Computed values

slab model of the orthorhombic Pca21 Hf0.5Zr0.5O2 (101) surface (free-standing, 8 cation layers), P ∥ c, alternating Hf/Zr planes, 1 × (NH2⁻ on the P+ face, H⁺ on the P− face) adsorbed per 37 Å²
functional: r2SCAN+rVV10
remark: not checked against measurements; sensitive to the arrangement of H
vacuum level on the side the polarization points toward minus that on the opposite side: 0.42 eV
change in ionization potential relative to the bare film (from the bulk VBM, averaged over both surfaces): -0.35 eV